LDA (VWN) run on Zr3GeO8 (Cmmm) finished: electron effective mass m* = 0.67 m_0